Simulation summary

Ir(111) (clean surface), ordered monolayer of the thiol C11H22S (R-SH → RS* + ½ H2, R = undec-10-enyl), molecular coverage 4.49 nm⁻², 2 per periodic cell / BEEF-vdW on rev-vdW-DF2 geometries (remark: not checked against measurements; a thicker slab probably binds a little more strongly) / energy of reaction per attached molecule starting from the unfunctionalised substrate and the gas (negative if downhill) -1.96 eV
Si(100)-(2×1), with one H on each dimer atom, band of the symmetric B-Cl stretch of Cl bonded to B (mixed with the Si-B stretch of B bonded to two Cl and Si; motion of the slab's own bonds; the lower in wavenumber of 2 such; one mode per cell) at the reacting site after the step Si-H* + BCl3 → Si-BCl2* + HCl, 1.2 nm² cell / DFT-PBEsol (remark: not checked against measurements; the product may have lower forms; less sure, as it couples to atoms that were held) / out-of-plane IR intensity per cell 2.5 km/mol
LaF3(0001), reaction La* + 3 F* + 3 Htfac(g) → La vacancy + La(tfac)3(g) + 3 HF(g) (tfac = trifluoroacetylacetonate) at a top La atom (originally bonded to 9 F), 1.33 nm² cell / r²SCAN+rVV10 (remark: this method missed its lab check on which materials etch) / total reaction energy per atom removed 5.44 eV
Mo migration along the Σ5 (210)[001] symmetric tilt grain boundary in fcc Rh / DFT (r2SCAN) (remark: this method missed its lab check) / relative energy of substitutional Mo, referenced to the most stable Mo state there 0.00 eV / energy of the Mo–vacancy complex on Rh sites above the most stable Mo configuration there 1.08 eV / ΔE_int for Mo (interstitial or interstitialcy, relative to the most stable Mo state there) 1.17 eV